B3LYP-D4/C-PCM with no outer waters predicts that [RuOF$_{4}$(HF)](aq) (distorted octahedral, triplet) has a shortest bond length from Ru to F of 1.834 Å, a longest bond length from Ru to F of 1.884 Å, a bond length from Ru to HF of 2.384 Å and a bond length from Ru to oxo of 1.652 Å.